DFT results

Calculations on C2N2TiW3 [P3m1, trigonal] with PET-OMat-S (machine-learned potential) yield a K0 of 327 GPa.

With HSE06, we obtain for CuHfIn [P-62m, hexagonal] a density of states N(E) averaged over approximately EF ± 0.2 eV of 0.224 states/eV per atom.

Calculations on In5N4P [I-4m2] with MACE-MPA-0 (machine-learned potential) yield a formation energy per atom of 0.06 eV atom⁻¹.

With r²SCAN, we obtain for a two-dimensional crystal of SSe3SnZr (-1% uniaxial strain in its plane, at right angles to a shortest lattice vector) an a-axis length of 3.777 Å, a unit-cell edge length b of 6.639 Å, a ⟨dNN⟩ of 2.618 Å, an out-of-plane distance between the outermost atoms of 3.139 Å, a min. Sn–1NN distance of 2.657 Å and a transverse in-plane strain ε_trans of 0.163 %.

Calculations on Mg2PbSe2SnTe2 [P3m1, trigonal] (-1% biaxial strain in the (0001) plane) with r²SCAN (remark: doubtful) yield an electron effective mass m* of 0.45 m0.

With r²SCAN+SOC, we obtain for LaO4Y2 [Cmcm, orthorhombic] (+1.5% biaxial strain in the (001) plane) (remark: doubtful: the average over energy may be far from the value at the Fermi level itself, and can even change the other way) a density of states N(E) averaged over approximately EF ± 0.4 eV of 0.248 states/eV per atom.

Calculations on LaPd6Zr [P4/mmm, tetragonal] with HSE12s yield a calculated VBM–CBM gap of 0.00 eV.

With optB86b-vdW, we obtain for Ba2Ag4CuGe3 [P-4m2] (+1.5% biaxial strain in the (001) plane) (remark: doubtful) a density of states N(E) averaged over approximately EF ± 0.2 eV of 0.429 states/eV per atom.

Calculations on Yb2FeH6 [Fm-3m] with r²SCAN (remark: 4f levels left out) yield a calculated VBM–CBM gap of 2.06 eV.

Calculations on Al2Co3 [P4/mmm, tetragonal] (+1% biaxial strain in the (001) plane) with PBEsol yield a strain energy of 1.520 meV per atom and an average of the two in-plane principal stresses (tension taken as positive) of 1.862 GPa.

With evGW0@PBEsol, we obtain for Ga8N2AsP3Sb2 [C2] a calculated minimum direct energy gap of 1.462 eV and a median energy of optical transitions of 4.667 eV.

Calculations on ordered Cd0.2Zn0.8Se0.6Te0.4 [Cm, monoclinic] (+1.6% biaxial strain in the (001) plane) with HSE06 yield a calculated minimum direct energy gap of 1.647 eV, a strain energy of 3.278 meV per atom and an average of the two in-plane principal stresses (tension taken as positive) of 1.227 GPa.